Computed values

Within HSE, a silicon-for-germanium substitution (SiGe) in copper germanium selenide (Cu<sub>2</sub>GeSe<sub>3</sub>) (P31m) (substituted fraction x = 1/6) is found to have a DOS within ~0.4 eV of E<sub>F</sub> of 0.189 states/eV per atom.

Ca<sub>4</sub>RhAu<sub>3</sub> (R-3m) was studied in r2SCAN+SOC, where its DOS within ~0.4 eV of E<sub>F</sub> equals 0.465 states/eV per atom.

Within r2SCAN+D3(BJ), an iridium-for-rhodium substitution (IrRh) in TaNbMoRh (F-43m) (substituted fraction x = 1/8) is found to have a DOS within ~0.4 eV of E<sub>F</sub> of 0.830 states/eV per atom.

Within r²SCAN, a gold-for-cobalt substitution (AuCo) (next to 4 Co, 4 Pd and 4 Pt) in Co<sub>5</sub>Pt<sub>3</sub>Pd<sub>2</sub> (P4/mmm) (10% Au doping) (remark: doubtful: the cells may be in different spin or electronic states, so their differences needn't come from the stated change) is found to have a DOS within ~0.4 eV of E<sub>F</sub> of 0.730 states/eV per atom, a spin polarization ratio near the Fermi energy of -60.16 % and a maximum local spin moment of 2.250 μ_B.